We ran HISS on a substitutional Mg impurity at the Si site neighboring a substitutional Mg impurity at the Si site in 4H-SiC (space group P6$_{3}$mc) (Si h site and Si k site, spin polarization 5 μB at q=+1, 4 μB at q=0, metastable atomic arrangement at q=0) (remark: the spin is unsure; such values missed their lab check) and found that its free-to-bound emission linewidth at 0 K (electron capture in charge state +1) is 0.41 eV.

We ran hybrid DFT (HSE06) on substitutional Sb neighboring the Si self-interstitial in diamond cubic Si (overall spin moment 1 μB when the defect charge is +2, 0 μB when it is +1) (remark: it has rearranged away from the named sites; the pair isn't bound at some charges; such values missed their lab check) and found that its free-to-bound emission linewidth at 0 K (electron capture in charge state +2) is 0.12 eV.

When C on O's site in HfZrO4 (space group Pc) (on the O site with 2 Hf + 2 Zr neighbours at a mean 2.19 Å, net spin 0 μB at charge +2 and 1 μB at charge +1, in a metastable form at charge +1) is calculated with hybrid DFT (HSE06) (remark: it has rearranged away from the named sites; one charge is never the lowest (negative U); the host also self-traps holes; such values missed their lab check), the PL FWHM (0 K, hole capture, initial charge +1) is 0.49 eV.

When a substitutional Ni impurity at the La site in hexagonal La$_{2}$O$_{3}$ (space group P$\bar{3}$m1) (M$_{tot}$ = 2 μ_B at q = -1, M$_{tot}$ = 1 μ_B at q = -2, metastable state at q = -1) is calculated with hybrid DFT (HSE06) (remark: it has rearranged away from the named sites; the host also self-traps holes; such values missed their lab check), the PL FWHM (0 K, hole capture, initial charge -2) is 0.48 eV.

When a substitutional Zn impurity at the Ga site neighboring the Ga vacancy in wurtzite GaN (space group P6$_{3}$mc) (M$_{tot}$ = 2 μ_B at q = 0, M$_{tot}$ = 3 μ_B at q = -1, metastable state at q = 0) is calculated with HISS (remark: the same atoms are lower as another defect; may be a broken-symmetry spin state; the spin is unsure; such values missed their lab check), the PL FWHM (0 K, hole capture, initial charge -1) is 0.43 eV.

When the N vacancy neighboring interstitial H in beta-Si$_{3}$N$_{4}$ (space group P6$_{3}$/m) (3-fold Si-coordinated N site, mean distance 1.74 Å, total magnetic moment 1 μB for q = -1 and 0 μB for q = -2, metastable configuration for q = -1) is calculated with DD-r2SCAN (remark: one charge is never the lowest (negative U); such values missed their lab check), the free-to-bound emission linewidth at 0 K (electron capture in charge state -1) is 0.62 eV and the PL FWHM (0 K, hole capture, initial charge -2) is 0.61 eV.

We ran DD-r2SCAN on B on Si's site next to interstitial Cu in α-quartz SiO2 (space group P3221) (net spin 1 μB at charge -1 and 0 μB at charge -2, in a metastable form at charge -1) (remark: it has rearranged away from the named sites; one charge is never the lowest (negative U); such values missed their lab check) and found that its free-to-bound emission linewidth at 0 K (electron capture in charge state -1) is 0.54 eV and its PL FWHM (0 K, hole capture, initial charge -2) is 0.54 eV.

We ran HISS on a substitutional Si impurity at the Hf site neighboring the O vacancy in monoclinic HfO$_{2}$ (O site type: 3 × Hf at mean 2.08 Å, spin polarization 1 μB at q = -1 and 0 μB at q = -2) (remark: the host also self-traps holes; such values missed their lab check) and found that its PL FWHM (0 K, hole capture, initial charge -2) is 0.48 eV.

We ran DD-r2SCAN on a substitutional Pd impurity at the Ga site in monoclinic Ga$_{2}$O$_{3}$ (Ga site type: 6 × O at mean 2.00 Å, spin polarization 0 μB at q = +1 and 1 μB at q = 0) (remark: such values missed their lab check) and found that its free-to-bound emission linewidth at 0 K (electron capture in charge state +1) is 0.60 eV.

We ran DD-r2SCAN on a substitutional Pd impurity at the Zr site in monoclinic ZrO$_{2}$ (M$_{tot}$ = 2 μ_B at q = +2, M$_{tot}$ = 1 μ_B at q = +1, metastable state at q = +1) (remark: the same atoms are lower as another defect; such values missed their lab check) and found that its free-to-bound emission linewidth at 0 K (electron capture in charge state +2) is 0.47 eV.

When the O vacancy in zircon (ZrSiO$_{4}$) (M$_{tot}$ = 1 μ_B at q = -1, M$_{tot}$ = 0 μ_B at q = -2, metastable state at q = -1) is calculated with HISS (remark: the spin is unsure; a lower electronic state was found; such values missed their lab check), the PL FWHM (0 K, hole capture, initial charge -2) is 0.53 eV.

We ran hybrid DFT (HSE06) on a Mg-vacancy complex in C (space group Fd$\bar{3}$m) (overall spin moment 1 μB when the defect charge is +1, 0 μB when it is 0) (remark: the spin is unsure; may be a broken-symmetry spin state; such values missed their lab check) and found that its free-to-bound emission linewidth at 0 K (electron capture in charge state +1) is 0.26 eV.

We ran HISS on a substitutional Mo impurity at the Ga site in cubic GaAs (overall spin moment 2 μB when the defect charge is +1, 1 μB when it is 0) (remark: the spin is unsure; such values missed their lab check) and found that its free-to-bound emission linewidth at 0 K (electron capture in charge state +1) is 0.10 eV and its PL FWHM (0 K, hole capture, initial charge 0) is 0.10 eV.

We ran DD-r2SCAN on a substitutional Ru impurity at the In site in zinc-blende InP (overall spin moment 0 μB when the defect charge is +1, 1 μB when it is 0) (remark: such values missed their lab check) and found that its free-to-bound emission linewidth at 0 K (electron capture in charge state +1) is 0.14 eV and its PL FWHM (0 K, hole capture, initial charge 0) is 0.14 eV.

We ran DFT (r2SCAN) on a substitutional Rh impurity at the Mg site in MgO (magnesium oxide) (space group Fm$\bar{3}$m) (overall spin moment 0 μB when the defect charge is +1, 1 μB when it is 0) (remark: such values missed their lab check) and found that its free-to-bound emission linewidth at 0 K (electron capture in charge state +1) is 0.75 eV and its PL FWHM (0 K, hole capture, initial charge 0) is 0.72 eV.

We ran HISS on a substitutional Cu impurity at the Si site in zinc-blende Si$_{0.5}$Ge$_{0.5}$ (space group F$\bar{4}$3m) (ordered compound, not a random alloy, M$_{tot}$(q = 0) = 1 μB, M$_{tot}$(q = -1) = 0 μB) (remark: the spin is unsure; a lower electronic state was found; such values missed their lab check) and found that its PL FWHM (0 K, hole capture, initial charge -1) is 0.07 eV.